Computed values

Q: What does LAK with a full core hole on r2SCAN geometries give for an O atom (neighbours Zn at 1.97 Å (which has 4 O), Zn at 2.03 Å (4 O), In at 2.11 Å (6 O), In at 2.19 Å (6 O)) in a-InGaZnO4 (quenched structure 1, no defects, broadening of 1 eV, energy axis shifted so the ZnO peak matches experiment) (remark: such values missed their lab check; a learned potential made the glass)?
A: The photon energy at which the O K-edge absorption cross section first reaches 0.25 Mb is 531.47 eV, the center of mass of the O K-edge XAS spectrum between 528 and 548 eV is 538.62 eV, the O K-edge NEXAFS peak position (1st of 3) is 533.7 eV, the position of the 2nd of 3 oxygen K-edge absorption peaks is 538.9 eV and the O K-edge XANES peak position (peak 3 of 3) is 542.3 eV.